Q: What does G0W0 from r2SCAN give for Ga2GeTe [Pmn2_1] (start: r²SCAN, carriers: holes)?
A: The hole mass by G0W0, in the lightest direction is 0.08 mₑ, the hole mass by G0W0, in the heaviest direction is 45.64 mₑ, the assured density-of-states mass of the holes by G0W0 is 0.57 mₑ, the complexity factor of the holes by G0W0 is 6.4 and the assured complexity factor of the holes by G0W0 is 5.4.

Q: What does G0W0 from r2SCAN give for ZrSnSi2Se6 [P-31c] (start: r²SCAN, carriers: holes)?
A: The hole mass by G0W0, in the lightest direction is 0.78 mₑ, the hole mass by G0W0, in the heaviest direction is 2.06 mₑ, the assured density-of-states mass of the holes by G0W0 is 4.61 mₑ, the complexity factor of the holes by G0W0 is 12.3 and the assured complexity factor of the holes by G0W0 is 11.8.